1. TaV2W3Mo6 [Cmmm, no. 65]: r2SCAN unscreened plasma frequency 6.33 eV, rms electron group velocity at EF 7.54 ×10⁵ m/s, ρ·λ 10.0 ×10⁻¹⁶ Ω m², smallest principal plasma frequency 5.96 eV, Drude plasma energy (maximum over directions) 6.56 eV, ρλ along the most favorable axis 9.11 ×10⁻¹⁶ Ω m²
2. Zr2TiNi2Pd2As4 [Pm, no. 6]: r2SCAN product of resistivity and electron mean free path along the least favourable axis 157 ×10⁻¹⁶ Ω m²
3. Mn2NbV3O12 [C2/m, no. 12]: r2SCAN+U minimum V–O interatomic distance 1.67 Å, minimum Nb–O interatomic distance 1.82 Å, minimum Mn–O interatomic distance 2.06 Å
4. LiYb2Cl5 [C2/c, no. 15]: GW (G0W0 from r2SCAN) Z(VBM) 0.61, quasiparticle renormalization factor Z at the CBM 0.83